Simulation summary

[r2SCAN meta-GGA] NaGeCl3 [R3c]: lattice constant a = 7.183 Å, c-axis lattice parameter = 20.03 Å, density = 2.248 g/cm³, average nearest-neighbour interatomic distance = 2.450 Å, minimum first-shell distance around Cl = 2.374 Å, longest Cl bond length in the first coordination shell = 2.374 Å
[HSE12s] PdTa4 [I4/mmm, no. 139]: density of states within about 0.2 eV of the Fermi energy = 0.768 states/eV per atom
[r2SCAN meta-GGA] CuNiMg2 [P4/mmm, no. 123]: density of states within about 0.2 eV of the Fermi energy = 0.443 states/eV per atom, mean Fermi speed = 6.410 10⁵ m/s, free-carrier plasma energy averaged over all directions = 6.864 eV, in-plane Drude plasma frequency = 6.750 eV, Drude plasma frequency for light polarized along c = 7.086 eV, direction-averaged ρλ = 8.323 10⁻¹⁶ Ω m²
[LAK] AgAuPd [I4mm, no. 107]: formation energy = -0.12 eV atom⁻¹
[DFT (PBEsol)] V2B3 [Cmcm, no. 63], uniaxially strained by +1% along [100] (remark: without LO-TO splitting): highest phonon wavenumber at q = 0 (without LO–TO splitting) = 947 1/cm
[BLYP] AlAgZr [P-6m2, no. 187], uniaxially strained by +0.75% along [0001] (remark: without LO-TO splitting): highest phonon wavenumber at q = 0 (without LO–TO splitting) = 279 1/cm
[PET-OMAD-S (machine-learned potential)] AlCuTi2 [Pmmm, no. 47]: bulk modulus B = 114 GPa
[WC] Al2AuPd3Mg4 [C2, no. 5]: density of states within about 0.4 eV of the Fermi energy = 0.358 states/eV per atom
[r2SCAN+D3(BJ)] SnWMoS6 [Cm], +2% uniaxial strain along [010]: lattice constant a = 15.84 Å, unit-cell parameter b = 3.358 Å, c-axis lattice parameter = 7.135 Å, density = 5.479 g/cm³, average nearest-neighbour interatomic distance = 2.435 Å, minimum first-shell distance around S = 2.348 Å
[SOGGA] PdPt3Se4 [C2/m]: density of states within about 0.2 eV of the Fermi energy = 0.491 states/eV per atom
[r2SCAN+D3(BJ)] SnMo3S7Te [P3m1, no. 156]: density of states within about 0.4 eV of the Fermi energy = 0.082 states/eV per atom
[DFT (PBEsol)] In2Al2NSb3 [Pmm2]: lowest Γ-point phonon frequency excluding acoustic modes (imaginary reported as negative) = 30.82 1/cm
[r2SCAN meta-GGA] CdGeBi2 [I-42d] (remark: without LO-TO splitting): highest phonon wavenumber at q = 0 (without LO–TO splitting) = 186 1/cm
[evGW0@PBEsol] Cd2InTlF4Cl2 [I4mm, no. 107]: computed minimum direct band gap = 4.497 eV
[rVV10] Ti2BC [Amm2, no. 38]: formation energy = -0.66 eV atom⁻¹
[r2SCAN meta-GGA] PbAgAsO4 [P-1, no. 2]: average volume per atom = 15.4 Å3/atom
[GW (G0W0 from PBEsol)] Bi4Rh4Se3S [R3, no. 146], uniaxially strained by +1.6% along [11-20]: computed bandgap = 0.56 eV
[OFR2] InAlCd4Sr2Si2 [C2, no. 5], P = 0.5 GPa: average volume per atom = 23.1 Å3/atom
[DFT (PBEsol)] B2Al4P5As [P3m1, no. 156], (0001) in-plane biaxial strain of +1.5%, no out-of-plane cell relaxation: E_strain = 5.150 meV atom⁻¹, direction-averaged in-plane stress σip (positive for tension) = 2.998 GPa
[DFT (PBEsol)] SnZnNa2Se3S [Cm, no. 8]: formation energy = -0.70 eV atom⁻¹
[DFT (PBEsol)] ZnGaZr6 [P-6m2, no. 187]: formation energy = -0.23 eV atom⁻¹
[DFT (PBEsol)] MoSiC2 [R3m, no. 160]: average volume per atom = 11.5 Å3/atom
[vdW-DF-cx] La2GeMoO8 [I-4, no. 82]: formation energy = -2.80 eV atom⁻¹
[SevenNet-0 (machine-learned potential)] Hf4InGaC2 [P-6m2]: average volume per atom = 17.3 Å3/atom
[DFT (PBEsol)] In4GaBAs6 [C222]: bulk modulus B = 65 GPa
[DFT (PBEsol)] CdAg2SiTe4 [I-42m, no. 121]: formation energy = -0.12 eV atom⁻¹
[r2SCAN+rVV10] Sn2OH2 [C2/m, no. 12]: average volume per atom = 16.3 Å3/atom
[PET-MAD-S 1.6 (machine-learned potential)] MgZn2C3N6 [C2/m]: vt (polycrystal) = 3.334 km/s, Debye temperature from elastic constants = 506.6 K
[DFT (PBEsol)] Sn3Si3N8 [R-3m, no. 166]: vt (polycrystal) = 4.727 km/s, Debye temperature from elastic constants = 710.2 K
[Stillinger-Weber (force field)] Zn4CdSSe4 [I-4m2, no. 119]: elastic stiffness coefficient c44 = 35.43 GPa, Poisson's ratio from the Hill-averaged bulk and shear moduli = 0.301, longitudinal wave speed cL in a polycrystal = 4.572 km/s, vt (polycrystal) = 2.438 km/s, Debye temperature from elastic constants = 284.5 K
[r2SCAN+rVV10] AlLa2Te [P4/mmm, no. 123], keeping the La2GaTe lattice: computed bandgap = 0.00 eV
[PET-MAD-S 1.6 (machine-learned potential)] AgAuPdSr [I-4m2, no. 119]: bulk modulus B = 71 GPa